First-principles data

[GGA-PBEsol] NiAs-type TiTe (space group P63/mmc): formation energy per atom = -0.69 eV atom⁻¹
[r2SCAN+U] NiMnF₄ (space group C2/c): formation energy per atom = -2.55 eV atom⁻¹
[r²SCAN] CoCuAl₆ (space group Pmc2₁): formation energy per atom = -0.23 eV atom⁻¹
[r²SCAN] ThRu2P2 (space group Pnma): formation energy per atom = -1.14 eV atom⁻¹
[r2SCAN+rVV10] HgPt₂I₆ (space group P1̄), non-spin-polarized: formation energy per atom = -0.18 eV atom⁻¹
[GGA-PBE] Mg₂Nb₄O₇ (space group P4/mmm): formation energy per atom = -2.27 eV atom⁻¹
[r²SCAN] Sr3Fe3O8 (space group Pmmm): formation energy per atom = -2.32 eV atom⁻¹
[r²SCAN] LiScBr₂ (space group P6₃/mmc): formation energy per atom = -1.30 eV atom⁻¹